formula & theory & remark & result \\
\hline
gas-phase reaction RhCl(PF3)2 → RhCl(PF3) + PF3 & RPBE//PBE0-D3(BJ) & not checked against measurements; spin-orbit coupling is treated only roughly; a ground state's spin is unsure & 298 K enthalpy of reaction 182.3 kJ mol⁻¹ \\
the gas-phase reaction SbH3 + H2O → SbH2(OH) + H2 & ωB97M(2)//PBE0-D3(BJ) & not checked against measurements & molar enthalpy of reaction, Δ_rH_m, at 298 K 17.1 kJ mol⁻¹ \\
gas-phase reaction B(NEtMe)3 → BH(NEtMe)2 + MeN=CHMe & ωB97M(2)//PBE0-D3(BJ) & not checked against measurements & molar enthalpy of reaction, Δ_rH_m, at 298 K 137.9 kJ mol⁻¹ \\
gas-phase reaction Ti(NEtMe)(OMe)3 → Ti(NHMe)(OMe)3 + C2H4 & CCSD(T)//PBE0-D3(BJ) & not checked against measurements & molar enthalpy of reaction, Δ_rH_m, at 298 K 84.7 kJ mol⁻¹ \\